{"formula": "Cd₃Ni₃Sb₄O₁₆", "sg": "P2₁/c, no. 14", "xc": "r2SCAN+U", "volume [Å³/atom]": 12.1}
{"formula": "Ag₂HgSiTe₂Se₂", "sg": "P1, no. 1", "case": "without spin polarization", "xc": "HSEsol", "volume [Å³/atom]": 27.7}
{"formula": "MgZn₂P₂", "sg": "P4₂/nmc, no. 137", "xc": "DFT-HSE06", "calculated least direct gap [eV]": 1.92}
{"formula": "CoP₂O₇", "sg": "P2₁/c, no. 14", "xc": "r2SCAN+U", "calculated band gap [eV]": 1.17}
{"formula": "Sc₂CoP", "sg": "Amm2, no. 38", "xc": "DFT-r2SCAN", "density [g/cm³]": 4.46, "energy above competing phases [meV/atom]": 36, "cohesive energy [eV/atom]": 5.00, "states at Fermi level [per eV per atom]": 0.44}
{"formula": "LuNiSn4", "sg": "Cmmm", "xc": "r2SCAN, with independent particles", "film's extinction coefficient k at 193 nm": 2.29, "film's refractive index n at 193 nm": 0.95}
{"formula": "Cs₅K₄Au", "sg": "I4/m, no. 87", "xc": "DFT-r2SCAN", "formation energy [eV/atom]": -0.02}
{"formula": "Ca₂Pd₂Cu", "sg": "Immm, no. 71", "xc": "DFT-r2SCAN", "shear modulus [GPa]": 29, "Young's modulus [GPa]": 78}
{"formula": "Ca₆SnO₈", "sg": "Fm-3m, no. 225", "xc": "a model fitted to full electron-phonon transport (PBEsol, on bands fitted to HSE06's)", "best power factor with electrons, as a mean over directions, by a model fitted to full matrix elements [μW/(cm K²)]": 3.4}
{"formula": "L21 Co₂MnAl", "case": "(331) face", "xc": "DFT-r2SCAN", "surface energy [J/m2]": 2.55}
{"formula": "hexagonal ZrO", "sg": "P-62m, no. 189", "case": "(10-11) face", "xc": "DFT-r2SCAN", "work function [eV]": 3.14}
{"formula": "TlTeI₃", "sg": "P2₁/c, no. 14", "case": "wavelength: 355, thickness: 2000, diameter: 50, bias: 3, gap: HSE06, bands: semilocal", "xc": "AMSET (on r2SCAN's bands)", "mobility of electrons in the photodiode [cm²/(V s)]": 5.3, "mobility of holes in the photodiode [cm²/(V s)]": 2.8}